Calculated properties

When ZrO<sub>2</sub>(111) [Fm-3m] with a PbS(100) [Fm-3m] overlayer is calculated with r²SCAN+rVV10, the interface separation energy is 0.516 J/m², the shortest distance across the interface is 2.53 Å and the interface dipole potential is -0.637 eV.